one W adatom at the triangular-microfaceted B step of the Al(111) surface was studied in r²SCAN+rVV10 (remark: this method missed its lab check on metal adatoms; one such structure, met by chance), where its E_ads (free-atom reference) after it has entered or rearranged the surface equals -7.987 eV.
Within GGA-PBEsol, a single Ta adatom at a B step (with a triangular microfacet) of Pd(111) (remark: the same calculation in r2SCAN+rVV10 missed its lab check on metal adatoms; the program warned about an electronic state; one such structure, met by chance) is found to have an E_ads (free-atom reference) after it has entered or rearranged the surface of -10.898 eV.
one Hf adatom at the triangular-microfaceted B step of the Ag(111) surface was studied in r²SCAN+rVV10 (remark: this method missed its lab check on metal adatoms; one such structure, met by chance), where its E_ads (free-atom reference) after it has entered or rearranged the surface equals -5.057 eV.
Within GGA-PBEsol, one Ni adatom at the triangular-microfaceted B step of the Zr(0001) surface (remark: the same calculation in r2SCAN+rVV10 missed its lab check on metal adatoms; one such structure, met by chance) is found to have an E_ads (free-atom reference) after it has entered or rearranged the surface of -6.076 eV.